When a neutral H interstitial in Sr2NiTeO6 (space group I4/m) (30-atom cell) is calculated with GGA-PBE, the greatest distance moved by any host atom is 0.202 Å.
We ran GGA-PBEsol on AlBN2 (space group P-4m2, no. 115) and found that its lattice parameter a is 2.796 Å and its c is 4.128 Å.
When a neutral Mg vacancy (next to 4 S) in Mg2Zn3S4Se (space group Cm) (30-atom cell) is calculated with r2SCAN+D4 (remark: doubtful: the moment doesn't fit the electron count, so bands are partly filled on this k-mesh), the calculated maximum bandgap in the neighbourhood of the Fermi energy is 2.527 eV and the calculated energy separation between the highest filled and lowest empty states is 0.000 eV.
We ran HSE06@PBE on Sb4SeS3I4 (space group Pm, no. 6) and found that its calculated band gap is 2.05 eV.